Computed values

Within LAK ΔSCF on r²SCAN geometries, an O atom (neighbours Ga at 1.85 Å (which has 4 O), Zn at 2.11 Å (4 O), Zn at 2.14 Å (4 O), In at 2.17 Å (6 O)) in amorphous InGaZnO4 (a-InGaZnO4) (defect-free, melt-quenched sample 2) (remark: not checked against measurements; a learned potential made the glass) is found to have an O 1s chemical shift in binding energy, referenced to the average of all O sites in the defect-free film of 0.66 eV.